Computed values

[r²SCAN] Ca₃In₂Zn₂ (space group Cmmm, no. 65): In NQCC (absolute value) = 76.2 MHz, maximum indium nuclear quadrupole resonance (NQR) frequency = 12.5 MHz
[r2SCAN+rVV10 shifted to the HSE06 gap] C16H22Br2N2 (space group P-1): static index of refraction (electronic only) = 1.78, electronic contribution to the dielectric constant = 3.17, n at 589 nm = 1.83, optical anisotropy Δn in the long-wavelength limit = 0.205, birefringence at 589 nm = 0.233, V-number = 18
[r²SCAN] Bi₂LiO₆Pa (space group P2₁/c, no. 14): Pa 5f electron count per atom (filled states) = 1.5, mean energy of the filled protactinium 5f states measured from the valence band edge = -1.75 eV, O 2p electron count per atom (filled states) = 4.8, mean energy of the filled oxygen 2p states measured from the valence band edge = -2.06 eV
[r2SCAN+U shifted to the HSE06 gap] K2CdFeO4 (space group I-4): ordinary index n_o at 589 nm (E ⊥ c) = 2.21, refractive index along the c axis at 589 nm = 1.90